Computed values

With LAK ΔSCF on r²SCAN geometries, we obtain for an In atom (with a share of the trapped electrons; neighbours O at 2.08, 2.15 and 2.20 Å; nearest metal Ga at 2.75 Å; 1.77 Å from the defect) at an O vacancy (charge 0; the missing O was bonded to 1 In and 3 Ga; nearest metals In at 1.8 Å, Ga at 2.0 Å, Ga at 2.3 Å, Ga at 2.3 Å and Zn at 3.5 Å) in amorphous InGaZnO_x (In/Ga/Zn molar ratio 2/3/1) (remark: not checked against measurements; a learned potential made the glass) a core-level In 3d binding-energy shift (relative to its element's mean in the defect-free film) of -0.94 eV.

Calculations on layer of I adatoms on the Al-terminated (110) surface of Al$_{3}$Ta (simulation cell of 1.4 nm² in the surface plane) with rev-vdW-DF2 yield a work function (6.5 per nm²) of 5.19 eV and a mean Bader charge per adsorbate (6.5 per nm²) of -0.64 e.

With HSE06 on r²SCAN geometries, we obtain for a Zn atom (bonded to 4 O at 1.94 to 2.02 Å) (the higher in coupling of 2 such) in amorphous InGaZnO_x (In/Ga/Zn molar ratio 1/3/6) (non-defective cell, melt-quench realization 3) (remark: such values missed their lab check; a learned potential made the glass) a quadrupole coupling C_Q of ⁶⁷Zn of -16.7 MHz.

With r²SCAN+rVV10, we obtain for octafluorocyclobutane adsorbed on TiN(111), with a full layer of NH in the places of the next N (adsorbed without dissociation, 1.08/nm²) (remark: not checked against measurements; an idealized termination) an adsorption energy (negative if bound) of -0.36 eV.

With PBE0-D3(BJ)//ωB97X-D3(BJ), we obtain for the gas-phase dissociation Hf(CF3)(OMe)3 → Hf(OMe)3 + CF3 (remark: not checked against measurements) a bond dissociation energy at 0 K of 3.33 eV.

With r²SCAN + spin-orbit coupling, we obtain for Cs [P63/mmc] (r2SCAN structure) a product ρλ of resistivity and mean free path (constant mean free path, along a) of 32.0 ×10⁻¹⁶ Ω m², a product ρλ of resistivity and mean free path (constant mean free path, along c) of 31.8 ×10⁻¹⁶ Ω m² and a product ρλ of resistivity and mean free path (constant mean free path, from the conductivity's mean over directions) of 31.9 ×10⁻¹⁶ Ω m².

With r2SCAN, we obtain for an In atom (neighbours O at 2.04, 2.04, 2.12 and 2.13 Å; nearest metal Zn at 3.08 Å; 2.44 Å from the defect) at an O vacancy (charge +1; the missing O was bonded to 2 In, 1 Ga and 1 Zn; nearest metals Zn at 2.2 Å, In at 2.2 Å, In at 2.4 Å, Ga at 2.8 Å and Zn at 3.2 Å) in amorphous InGaZnO4 (remark: a learned potential made the glass; it may ionize in a larger cell; this form is never the stable one in HSE06) a net s spin on the atom (in its PAW sphere) of 0.012 electrons, a net p spin on the atom (in its PAW sphere) of 0.006 electrons and a net d spin on the atom (in its PAW sphere) of 0.004 electrons.

With PBEsol ΔSCF on r²SCAN+rVV10 geometries, we obtain for a C atom (in C6H10; bonded to 2 C, and to Cl of the surface) of reacted 3-hexyne (turned into C6H10Cl (with Cl from the slab, on Si)) on 2×1-reconstructed Si(100) slab with both atoms of every dimer singly Cl-terminated (θ = 0.85 nm⁻²) (remark: not checked against measurements; other products may be lower) a core-level C 1s binding-energy shift (relative to C bonded to 2 C in gaseous hexyne) of 0.81 eV.

With HSE06-D3(BJ)//r²SCAN+rVV10, we obtain for the reaction SiH3Cl(g) → SiH2Cl* + H* (dissociative adsorption) at the two atoms of one dimer (bare Ge and bare Ge) on Si(001)-(2×1) with all other surface sites capped by H (2.36 nm² slab cell) (remark: not checked against measurements) an adsorption energy before reaction (negative if bound) of -0.48 eV and a reaction energy (from the separated reactants to the product) of -2.00 eV.

With LDA, we obtain for aluminum- and vanadium-doped TiO$_{2}$ anatase (1 Al and 1 V in place of titanium in 16 formula units) (most favorable arrangement found, P1 symmetry, no external stress, a ≤ b in the ideal anatase frame) (remark: the same calculation in r2SCAN+rVV10 missed its lab check; the cell is polar, so this may be a frozen ferroelectric's response) a soft-mode frequency along a of 258 cm-1, a soft-mode frequency along b of 204 cm-1, a soft-mode frequency along c of 350 cm-1, a soft-mode share of the ionic permittivity along a of 0.28, a soft-mode share of the ionic permittivity along b of 0.10 and a soft-mode share of the ionic permittivity along c of 0.25.

Calculations on tetrakis(ethylmethylamido)hafnium adsorbed on a full inhibitor layer of (dimethylamino)trimethylsilane (bound by SiMe3(NMe2) + H* → SiC3H9* + C2H7N; 2.8 per nm²) on amorphous SiO$_{2}$ surface with an OH density of 4.1 nm⁻² (supercell area 1.45 nm², p$_{gas}$ = 10 Pa) with transition-state theory on HSE06-D3(BJ)//r²SCAN+rVV10 (remark: not checked against measurements; one patch of a glass that a learned potential made; the slab has a lower form; with estimated vibrations) yield a log10 of the equilibrium fractional coverage by the intact molecule, ignoring reactions (250 °C) of -10.1.

With r²SCAN+rVV10, we obtain for a surface O atom (bonded to H and Hf; accepting 2 H bonds from O; 0.3 Å below the surface's top heavy atom; one of 3 alike) of hydroxylated m-HfO$_{2}$($\bar{1}$11) termination (per nm²: 2.3 terminal OH, 2.3 μ-OH, 2.3 H$_{2}$O) a bond length O-H of 0.96 Å, a bond length O-Hf of 2.09 Å and a shortest hydrogen-bond length from H to its acceptor (accepted from O) of 1.64 Å.

With r²SCAN+rVV10, we obtain for perovskite SrZrO3 with 2 Ba for Sr in 8 formula units (one quasi-random cell, stress-free, space group P21/m) (remark: not checked against measurements) a mean bond length of Ba of 2.844 Å, a shortest bond of Ba of 2.641 Å, an effective coordination number of Ba of 9.6, a largest displacement of Ba from its ideal site of 0.08 Å, a mean bond length of Sr of 2.719 Å and a shortest bond of Sr of 2.536 Å.

With PBE0-D3(BJ)//ωB97X-D3(BJ), we obtain for the gas-phase addition WO2Cl2 + CH4 → W(CH3O)(OH)Cl2 (remark: not checked against measurements; strong spin-orbit coupling is left out) an activation enthalpy at 298 K (from separated reactants, singlet path) of 366.6 kJ/mol.

Calculations on an O atom (in O2Ru; bonded to Ru, and to 3 Mo of the surface; one of 2 alike) of reacted RuO4 (split into ORu (on Mo) and 3 × O (on Mo)) on pristine Mo(110) (θ = 0.89 nm⁻²) with RPBE ΔSCF on r²SCAN+rVV10 geometries (remark: not checked against measurements; other products may be lower) yield a core-level O 1s binding-energy shift (relative to O bonded to Ru in gaseous RuO4, after adding the adsorbate-free surface's work function) of -4.07 eV.

Calculations on a surface Rh atom (bonded to 9 Rh, and to F of the adsorbate; level with the adsorbate-free surface's top heavy atom; one of 8 alike) beside reacted ClF3 (split into Cl (on Rh) and 3 × F (on Rh)) on pristine Rh(111) (θ = 1.01 nm⁻²) with PBEsol ΔSCF on r²SCAN+rVV10 geometries (remark: its lab check passed, but had no case like this; other products may be lower) yield a core-level Rh 3d5/2 binding energy (from the Fermi level, calibrated to one measured line) of 306.91 eV and a core-level Rh 3d5/2 binding-energy shift (relative to the substrate's own line) of -0.31 eV.